{"formula": "MgTiN2", "sg": "R-3m", "case": "Cr on Ti's site", "xc": "the study of a defect (r2SCAN, against HSE06's band edges)", "ΔE_f of the defect at midgap under optimal growth conditions for its formation [eV]": 0.09}
{"formula": "Ag₈In₇IrTe₈Se₈", "sg": "C2", "case": "(100) surface", "xc": "r2SCAN+rVV10", "specific surface energy [J m-2]": 0.44}
{"formula": "LuNiGe₂", "sg": "Immm", "case": "(105) surface", "xc": "RPBE", "remark": "on (105), with the saddle 0.13 eV below the gas", "dissociative adsorption barrier of gas-phase H₂S (RPBE) [eV]": 0.00}
{"formula": "Ba₂CdAs₂", "sg": "Cmc2₁", "xc": "r²SCAN", "clamped-ion permittivity ε_∞ computed with the r2SCAN functional": 9.44}
{"formula": "MgRhSn4", "sg": "I4/mcm", "case": "(001) surface", "xc": "RPBE", "specific surface energy [J m-2]": 0.27}
{"formula": "Co₅Si", "sg": "Pmmn", "case": "(102) surface", "xc": "RPBE", "oxygen adsorption energy calculated with the RPBE functional [eV]": 0.054}
{"formula": "Ca₂Ir₂Al", "sg": "C2/c", "case": "(111̄) surface", "xc": "PET-MAD, on structures that it relaxed and DFT didn't", "remark": "on (11−1)", "dissociative adsorption barrier of gas-phase H₂ (MLIP, on MLIP-relaxed structures) [eV]": 0.00}
{"formula": "PrCu3Ga2", "sg": "Cmmm", "case": "(110) surface", "xc": "r²SCAN", "molecular NH₃ adsorption energy (DFT, r2SCAN) [eV]": -0.82}
{"formula": "Tm₇ScTa₈C₁₆", "sg": "P1̄", "xc": "r²SCAN", "mean atomic volume [A^3/atom]": 12.6}
{"formula": "cubic GeTe", "measured": "density 6.14 g/cm³ (halite)", "xc": "rev-vdW-DF2", "ρ_calc [g/cm^3]": 6.16, "ΔE vs. competing phases [meV/atom]": 15}
{"formula": "BeCdSi₂P₄", "sg": "I4̄", "case": "substitutional Cr impurity at the Si site", "xc": "the study of a defect in HSE06 (with r2SCAN's lattice and size correction)", "HSE06 defect acceptor level above the VBM [eV]": 0.85, "deepest defect level from the nearest band edge (HSE06) [eV]": 0.85}
{"formula": "Mg₃AlMo₄N₈", "sg": "P6₃/mmc", "xc": "r²SCAN", "incompressibility [GPa]": 272}
{"formula": "KNa3Al4S6", "sg": "C2/m", "xc": "HSE06", "calculated band gap E_g [eV]": 2.99}
{"formula": "SrAg", "sg": "Pnma", "xc": "r²SCAN", "incompressibility [GPa]": 30}
{"formula": "YMn₄Al₈", "sg": "I4/mmm", "xc": "r²SCAN", "enthalpy of formation [eV per atom]": -0.37}
{"formula": "Al₂Si₂O₇", "sg": "C2/c", "measured": "Al2Si2O7 (metakaolinite): density 2.6 g/cm³ (298 K)", "xc": "r2SCAN+rVV10", "ρ_calc [g/cm^3]": 3.22, "ΔE vs. competing phases [meV/atom]": 13, "cohesive energy per atom [eV per atom]": 6.55}
{"formula": "In₂Te", "sg": "P3̄m1", "case": "(011̄1) surface", "xc": "RPBE", "remark": "relaxed again to an a axis 8% longer than its try's", "hydrogen adsorption energy calculated with the RPBE functional [eV]": 0.81}
{"formula": "Ti₄InN₂", "sg": "Cmcm", "case": "neutral N vacancy defect", "xc": "r²SCAN", "net magnetic moment of the vacancy supercell relative to the pristine supercell [μB]": 0.00}
{"formula": "MnFeGa", "sg": "Pnma", "case": "(210) surface, slab: large", "xc": "learned potential, on a structure that it relaxed and DFT didn't", "O adsorption energy from a machine-learned potential (geometry optimized with that potential, not DFT) [eV]": -0.602}
{"formula": "Ti₄NbO₈", "sg": "Cm", "xc": "r2SCAN+U+rVV10", "remark": "the magnetic order is undecided", "largest local moment [μB]": 0.73, "magnetic polarization J [T]": 0.08, "absolute spin polarisation at the Fermi level [%]": 89}
{"formula": "AlV2O4", "sg": "Fd-3m", "case": "face: (0 0 1)", "xc": "r2SCAN, with faces that a learned potential relaxed and DFT didn't", "5 nm particle formation energy from slabs optimized with a machine learning potential rather than DFT [eV per atom]": -2.668}
{"formula": "BaZnPF", "sg": "P4/nmm", "xc": "HSE06+D3", "calculated band gap E_g [eV]": 1.22}
{"formula": "ordered Sn₀.₂₅Ge₀.₅Si₀.₂₅", "sg": "I4̄2d", "case": "(100) surface", "xc": "r²SCAN", "valence band maximum below the vacuum level [eV]": 5.02}
{"formula": "MnBe₂", "sg": "P6₃/mmc", "xc": "r²SCAN", "mean atomic volume [A^3/atom]": 9.3}
{"formula": "CaMg₇Ga₁₆Te₁₆Se₁₆", "sg": "C2", "xc": "HSEsol", "mean atomic volume [A^3/atom]": 28.4}
{"formula": "CaFe₂P₂", "sg": "I4/mmm", "case": "(001) surface", "xc": "r²SCAN", "molecular N₂ adsorption energy (DFT, r2SCAN) [eV]": -0.33}
{"formula": "Y3InO6", "sg": "Ia-3", "case": "(111) surface, against: water", "xc": "r2SCAN+rVV10", "ionization energy (IE) calculated with a semilocal XC functional [eV]": 6.30, "semilocal EA [eV]": 3.36}
{"formula": "Rb₂CeTe₃O₁₂", "sg": "R3̄m", "xc": "HSE06", "calculated band gap E_g [eV]": 3.40}
{"formula": "Hf₄BN₃", "sg": "C2/m", "xc": "r²SCAN", "remark": "95% if the elements aren't told apart", "fractional area of the dominant set of symmetry-equivalent faces on the Wulff polyhedron [%]": 63}
{"formula": "BaTa₂O₆", "sg": "P3̄1m", "measured": "BaTa2O6 (orthorhombic): band gap 4.1 eV", "xc": "HSEsol", "calculated band gap E_g [eV]": 5.95}
{"formula": "Rb₄SrI₆", "sg": "R3̄c", "xc": "HSE06", "calculated band gap E_g [eV]": 4.80}
{"formula": "YbO", "sg": "Fm3̄m", "xc": "r2SCAN+rVV10", "enthalpy of formation [eV per atom]": -3.27}